DFT results

hydroxylated α-cristobalite SiO2(101) (single silanols, 4.9 OH/nm²), C atom (in C16H36MgN4; bonded to 2 N and C; one of 2 alike) of reacted bis(N,N'-diisopropylacetamidinato)magnesium (turned into C16H36MgN4 (with H2 from the slab, on O)), coverage 0.61 per nm²
functional: PBEsol ΔSCF on r2SCAN+rVV10 geometries
remark: not checked against measurements; other products may be lower
core-level C 1s binding-energy shift (relative to C bonded to 2 N and C in gaseous Mg(iPr-amd)2): 1.36 eV